{"compound": "clean GaN(0001) 2x2, Ga adatom model", "system": "reaction NH2N(CH3)2(g) → NH2* + N(CH3)2* (dissociative adsorption; NH2 goes to the Ga rest atom and N(CH3)2 to the Ga adatom) at an adatom and the nearest rest atom (bare Ga and bare Ga), 1.05 nm² slab cell", "method": "HSE06-D3(BJ)//r2SCAN+rVV10", "remark": "r2SCAN+rVV10 missed its lab check on barriers", "activation barrier from the adsorbed state [eV]": 1.23, "TS energy vs. separated reactants [eV]": -0.44, "reverse activation energy [eV]": 3.15}
{"compound": "pristine tungsten (110) substrate", "system": "surface W atom (bonded to H and 10 W, and to 2 C and Ru of the adsorbate; 0.3 Å above the adsorbate-free surface's top heavy atom) beside intact adsorbed RuCpEt(CO)2, at a coverage of 0.88/nm²", "method": "r2SCAN on r2SCAN+rVV10 geometries", "ground-state Bader charge of W [e]": 0.51, "Bader charge on core-ionised W, counting the hole's positive charge [e]": -0.05}
{"compound": "the reaction cyclo[C(CH2CH3)(SiCl3)CHCHCHCH]* → cyclo[C(CH2CH3)(SiCl2)CHCHCHCH]* + Cl* on Ni/Si-terminated NiSi(010) (axes b < a < c)", "method": "rev-vdW-DF2", "remark": "not checked against measurements", "energy of reaction with all species adsorbed separately [eV]": -1.23}
{"compound": "α-cristobalite SiO2(101) with 4.9 single silanols per nm²", "system": "reaction O-Zr(NMe2)2(OH)* + H2O → O-Zr(NMe2)(OH)2* + HNMe2 (co-reactant's ligand exchange; following O-H* + Zr(NMe2)4 → O-Zr(NMe2)3* + HNMe2 and then O-Zr(NMe2)3* + H2O → O-Zr(NMe2)2(OH)* + HNMe2; the grafted Zr is bonded to one O and one OH of the surface), 1.63 nm² cell", "method": "r2SCAN+rVV10", "TS bond length of the new H-N bond [Å]": 1.41, "TS bond length of the new Zr-O bond [Å]": 2.28, "TS bond length of the scissile O-H bond [Å]": 1.13, "TS bond length of the scissile Zr-N bond [Å]": 2.33, "lower bound on the imaginary frequency of the transition state [cm^-1]": 636}
{"compound": "gaseous ZnCl(OSiH3)", "system": "name: chloro(siloxo)zinc", "method": "G0W0@ωB97X-D3(BJ)//ωB97X-D3(BJ)", "negative of the energy of occupied level 1 relative to vacuum, counted from the highest, degenerate levels grouped [eV]": 11.3}
{"compound": "As monovacancy near the interface of HfO2-capped, Ga-terminated GaAs(001)", "system": "4.7 Å deep in GaAs, measured from interface 1 (upper cation-terminated (001) face of GaAs against HfO2), 4 Ga neighbours", "method": "HISS", "remark": "one site in one model; not converged with the cell's size; the same calculation in HSE06 missed its lab check", "(+1/-1) charge transition level above the VBM of GaAs [eV]": 0.95}
{"compound": "NiSi2", "space_group": "Fm-3m", "system": "diffusion of interstitial Fe", "method": "DFT (r2SCAN)", "Q_Bader(Fe), lowest-energy state [e]": -0.75, "μ(Fe) in the lowest-energy state [μB]": 0, "relaxation volume in the lowest-energy state [Å3]": 1.4, "shortest Fe-Si distance in the lowest-energy state [Å]": 2.30, "shortest Fe-Ni distance in the lowest-energy state [Å]": 2.78}
{"compound": "amorphous In-Ga-O with In:Ga = 1:2", "system": "O atom (bonded to 2 In and 1 Ga; 3.03 Å from the defect) at an O vacancy (charge 0; the missing O was bonded to 1 In and 2 Ga; nearest metals Ga at 1.6 Å, In at 1.7 Å, Ga at 1.9 Å, Ga at 3.0 Å and Ga at 3.4 Å)", "method": "LAK on r2SCAN geometries", "remark": "such values missed their lab check; a learned potential made the glass", "nuclear quadrupole coupling constant C_Q of ¹⁷O [MHz]": 3.84}
{"compound": "amorphous In-Ga-O with In:Ga = 2:1", "system": "O atom (bonded to 2 In and 1 Ga; 3.46 Å from the defect) at interstitial H (charge -1; as a hydroxyl; nearest metals Ga at 2.5 Å, In at 2.5 Å, In at 2.9 Å, In at 2.9 Å and Ga at 2.9 Å)", "method": "DFT (r2SCAN)", "remark": "not checked against measurements; a learned potential made the glass; metals trap two of the electrons, and in HSE06 such forms are almost never as stable as charge +1; includes a lasting rearrangement of the glass; without the cell's charged background, about 0.2 eV higher per unit of positive charge; with the core hole its sign may differ", "initial-state O 1s core-level binding energy shift relative to the O average in the defect-free film [eV]": 0.12, "change in the atom's initial-state O 1s binding energy on introducing the defect [eV]": 0.07}
{"compound": "SiH3SiH2 adsorbed on Ni-terminated δ-Ni2Si(100) (axes b < a < c) precovered with 13.4 Si per nm²", "system": "1.05 nm² cell", "method": "rev-vdW-DF2", "remark": "this method missed its lab check on clean surfaces; the surface itself rearranges; a bond is so stretched that an adsorbate may be little more than its pieces; the clean surface was searched harder than the layer", "change in adsorption energy relative to the clean surface (positive = weaker binding) [eV]": 1.69}
{"compound": "ordered Mg0.5Zn0.5Se", "space_group": "P-4m2", "system": "Al substituting for Zn, ordered phase of the alloy", "method": "r2SCAN+rVV10 with HSE06 band edges + a hydrogenic model with r2SCAN's band mass", "remark": "the host's gap may be too narrow; this method missed its lab check", "trap level Et − Ev (+/0) [eV]": 2.90, "donor ionization energy (+/0) [eV]": 0.04}
{"compound": "the aqueous cleavage of the Si-O bond of Si(OH)2-O in the ring Si(OH)2O(SiH2O) (a cluster model of strained SiO2) by H2F3⁻", "system": "3 further explicit waters, etchant at 1 mol/L, associative path", "method": "ωB97M-V/C-PCM//B3LYP-D4", "remark": "this method missed its lab check; the change with temperature is unreliable", "log10 of the pseudo-first-order Eyring rate constant per bond in s⁻¹ at 80 °C and 1 mol/L etchant": 6.8}
{"compound": "otherwise clean Si(001)-2×1, with its top layer of Ge", "system": "reaction CH2* → CH* + H* (decomposition of an adsorbed fragment; the group's H moves to a surface Ge atom that is three or more bonds from its site) bridging neighbouring atoms of two dimers in one row (Ge and Ge), 2.36 nm² cell", "method": "r2SCAN+rVV10", "remark": "not checked against measurements; a state with two lone dangling bonds may have a lower, spin-polarized form; the surface rearranged as it relaxed", "ΔE_rxn (product minus reactant energy) [eV]": 1.49}
{"compound": "polar orthorhombic (Pca21) HfO2 with La on 6.25% of the cation sites and compensating vacancies on 1.56% of the O sites", "system": "clamped to the polar phase's (001) plane at -2% biaxial strain, in its own lowest orientation, one quasi-random Hf30La2O63 cell", "method": "r2SCAN+rVV10", "unit-cell volume per cation site [Å3]": 33.68, "mean of the two in-plane normal stresses (positive in tension) [GPa]": -1.1}
{"compound": "solid Zr(C16H29Si)(C7H7) (C16H29Si has SMILES Cc1c(C(C)C)c(C(C)C)c(C)[c-]1[Si](C)(C)C, C7H7 has SMILES C1=CC=C[CH-]C=C1)", "system": "molecular crystal, space group Cmce, 4 formula units per primitive cell", "method": "rev-vdW-DF2", "density ρ [g/cm^3]": 1.346, "smallest unit cell dimension [Å]": 13.836, "second-largest lattice constant [Å]": 14.412, "lattice constant along the longest cell axis [Å]": 21.368}
{"compound": "Ge(SiH3)3-SiH3 + NH4⁺/F⁻ (aqueous Ge–Si cleavage, SiGe cluster model)", "system": "3 additional explicit water molecules, 1 M preassociated etchant, direct pathway without adduct formation", "method": "ωB97M-V/SMD//B3LYP-D4", "remark": "this method missed its lab check; a lower path may exist; ωB97M-V's barriers for Ge and SiGe are far above those from measured etch rates", "gas-phase electronic energy term in the Gibbs free energy barrier ΔG‡ at 25 °C [kJ/mol]": 113.8, "continuum solvation contribution to ΔG‡ at 25 °C [kJ/mol]": 40.3, "ZPE contribution to ΔG‡ at 25 °C [kJ/mol]": -13.0, "thermal enthalpy contribution to the Gibbs free energy of activation at 25 °C [kJ/mol]": 3.8, "activation entropy term −TΔS‡ at 25 °C [kJ/mol]": 46.5}
{"compound": "fluorine-passivated α-Al2O3(0001) with 10.2 fluorine atoms per nm²", "system": "top Al atom (originally bonded to 3 F and 3 O) carrying 1 CF3COO (the surface has 1 F fewer), with surface reconstruction, 1.37 nm² surface cell", "method": "r2SCAN+rVV10", "remark": "the surface has many rebuilt forms, and lower ones may exist", "Bader atomic charge of Al [e]": 2.62, "summed ligand Bader charge [e]": -0.85, "displacement of the Al atom away from the surface [Å]": 0.06, "smallest bond length linking the aluminum atom to the surface [Å]": 1.76, "number of remaining Al–surface bonds": 5}
{"compound": "selenium-doped In2O3 (Ia-3) containing 9.5×10²⁰ cm⁻³ of substitutional Se_In (3.12% of that sublattice)", "system": "neutral dopants periodically arranged on sites of symmetry 1 with 6-fold oxygen coordination, undoped lattice constants from r2SCAN, SOC omitted", "method": "LAK on r2SCAN geometries", "remark": "not checked against measurements; another form is close in energy, and other methods may prefer it", "shift of the valence band maximum on doping, referenced to the host atomic cores [eV]": -0.023, "remaining spectral weight at the top of the valence band [%]": 86, "fraction of the valence band edge state on selenium [%]": 0.1, "doping-induced conduction band edge shift (aligned at the host cores) [eV]": 0.166, "spectral weight retained by the conduction band edge [%]": 82, "Se-projected weight of the conduction-band edge [%]": 3.3}
{"compound": "otherwise clean 2×1-reconstructed Si(001) with one C atom at the closest like top site that shares no bond with the site", "system": "reaction PH2* → PH* + H* (decomposition of an adsorbed fragment; the group's H moves to a surface Si atom that is two bonds from its site) at the two atoms of one dimer (Si-PH2 and Si-H), 2.36 nm² slab cell", "method": "transition-state theory on r2SCAN+rVV10", "remark": "this method missed its lab check on barriers; a bare dimer is flat rather than buckled in some state", "base-10 logarithm of the barrier-crossing rate constant in s⁻¹ at 400 °C": 6.4, "base-10 logarithm of the barrier-crossing rate constant in s⁻¹ at 600 °C": 7.8, "base-10 logarithm of the barrier-crossing rate constant in s⁻¹ at 800 °C": 8.7, "base-10 logarithm of the barrier-crossing rate constant in s⁻¹ at 1000 °C": 9.3}
{"compound": "hydroxylated m-ZrO2(-111) at a bridging OH coverage of 4.5 nm⁻²", "system": "C atom (bonded to 2 O and C, and to O of the surface) of intact adsorbed CF3COOH, at a coverage of 0.75/nm²", "method": "PBEsol ΔSCF on r2SCAN+rVV10 geometries", "remark": "not checked against measurements; at best metastable, as a reacted form is lower; a bond of the surface opens", "ΔBE(C 1s) vs. C bonded to 2 O and C in CF3COOH(g) [eV]": -2.21}
{"compound": "wurtzite AlN", "space_group": "P6_3mc", "system": "complex of S substituting for N and Ge substituting for Al, charge -2, atom: Al with 3 N at 1.85 to 1.88 Å and 1 S at 2.22 Å, 2.2 Å from the defect", "method": "PBEsol ΔSCF on r2SCAN geometries", "remark": "such values missed their lab check, which had only other elements", "ΔEB(Al 2p) relative to the perfect crystal [eV]": -0.58}
{"compound": "pristine rhodium (111) substrate", "system": "C atom (bonded to H, 2 C and Ru, and to Rh of the surface) of intact adsorbed Ru(EtCp)2, at a coverage of 1.01/nm²", "method": "r2SCAN+rVV10", "remark": "partly dissociated, with a bond stretched by over 18%", "smallest bond length d(C–C) [Å]": 1.48, "largest bonded C–C distance [Å]": 1.49, "carbon–rhodium bond distance to the surface [Å]": 2.07, "height relative to the topmost heavy atom of the surface before adsorption [Å]": 2.1}
{"compound": "Ta5N6", "space_group": "P6_3/mcm", "system": "Ti substituting for Ta, lowest-energy inequivalent site", "method": "optB86b-vdW on r2SCAN geometries", "remark": "not checked against measurements", "dissolution energy of Ti with elemental bulk Ti and Ta as reference states [eV]": -1.71}
{"compound": "monoclinic HfO2", "space_group": "P21/c", "system": "La on Hf's site next to Ta on Hf's site, charge -1, spin 1/2, about C1 symmetry, nucleus: Hf with 7 O at 2.06 to 2.26 Å, 3.41 Å from the atom with the most spin", "method": "PBEsol on HSE06 geometries", "remark": "hardly checked against measurements for such a metal; the isotropic part lacks core polarization", "isotropic hyperfine coupling constant of ¹⁷⁷Hf [MHz]": 12.6, "axial part (A∥ − A_iso)/2 of the ¹⁷⁷Hf hyperfine tensor [MHz]": 0.53}